CaAl2B2O7 (space group R32), Ga substituting for Al, 1 in 8; r²SCAN; calculated max. energy gap near E_F 5.274 eV; calculated HOMO-LUMO energy gap ΔE_HL 5.274 eV
ordered Sn₀.₂₅Si₀.₂₅Ge₀.₅ (space group Amm2, No. 38), neutral germanium antisite on the tin site (next to 4 Ge), relative to the pure elements, supercell of 32 atoms; LDA (remark: doubtful: it includes the strain energy of another functional's geometry); E_form 0.14 eV
scheelite-type SrCrO₄, (001) surface, film thickness 6.1 Å; r²SCAN; calculated minimum direct band gap 2.929 eV
ZrNbCAs (space group P-3m1, No. 164), neutral arsenic-site vacancy, 32-site supercell; r2SCAN+D3(BJ)-ATM; average DOS within approximately ±0.4 eV of the Fermi level 0.293 states/eV per atom
Sn2PtS6 (space group C2/m); GAM (remark: doubtful: it includes the strain energy of another functional's geometry); formation energy from the elements -0.20 eV atom⁻¹
CaZnSO (space group Pmm2, No. 25); MACE-MPA-0 (machine-learned potential); formation energy from the elements -1.59 eV atom⁻¹
2H-Si₀.₅Ge₀.₅; PBEsol; V/N 21.4 Å^3/atom
Mn₂Fe₃Pt₂Ni₃ (space group P4mm, No. 99), (110) surface, film thickness 7.3 Å; HSE06 (remark: not the ground state); average DOS within approximately ±0.2 eV of the Fermi level 0.235 states/eV per atom; spin polarisation near the Fermi level 3.81 %; largest on-site spin moment 4.588 μB